Calculated properties

a-InGaZnO4 (cooling rate 270 K/ps), O atom (bonded to 1 In, 1 Ga and 1 Zn; 2.93 Å from the defect) at interstitial H (charge -1; as H on metal; nearest metals Ga at 1.6 Å, Zn at 3.0 Å, In at 3.0 Å, Zn at 3.1 Å and Ga at 3.2 Å) / LAK on r2SCAN geometries (remark: such values missed their lab check; a learned potential made the glass; usually not the lowest form at this charge; includes a lasting rearrangement of the glass) / nuclear quadrupole coupling constant C_Q of ¹⁷O 4.49 MHz